Simulation summary

| Crystal | Case | Functional | Remark | Result |
|---|---|---|---|---|
| amorphous Al2O3 on an amorphous SiO2 substrate | Al atom (bonded to 4 O at 1.73 to 1.84 Å; 3.1 Å from the defect's centre; 2.9 Å into the amorphous Al2O3 from the interface) at interstitial H (charge -1; 2.2 Å into the amorphous Al2O3 from the interface) in a stack | hybrid DFT (HSE06) | one small model of the interface; includes a wider rearrangement of the stack | intrinsic-atomic-orbital (IAO) charge of Al (ground state) 1.40 e |
| interfacial Re in the Mo(110)/N-TiN(111) coincidence interface (N-terminated TiN) | A = 0.98 nm² per solute, coincidence lattice of 14:13 surface meshes, azimuthal rotation 0.8°, TiN strained by 0.2% and -2.7% | RPBE | not checked against measurements; an idealized interface, with no sites tried inside the TiN | segregation energy from a substitutional site in bulk Mo (negative if bound) (most stable site) -0.22 eV |
| interstitial H near the interface of amorphous Al2O3 on amorphous InGa3Zn2O8 | 1.3 Å into the amorphous InGa3Zn2O8 from interface 2, bonded to 1 O at charge +1, bonded to 1 Ga + 1 In at charge -1 | HISS | one site in one model; not converged with the cell's size; its depth differs with its charge; the same calculation in HSE06 missed its lab check | effective correlation energy U (charge 0) -3.68 eV |
| amorphous InGaZnO4 (a-InGaZnO4) | Ga atom (bonded to 4 O; 3.54 Å from the defect) at an O vacancy holding two H (charge 0; as two H on metals; the missing O was bonded to 1 In and 2 Ga; nearest metals Ga at 2.0 Å, Ga at 2.0 Å, In at 2.4 Å, Zn at 2.9 Å and Zn at 3.0 Å) | HSE06 on r²SCAN geometries | such values missed their lab check; a learned potential made the glass | quadrupole coupling C_Q of ⁷¹Ga 12.4 MHz |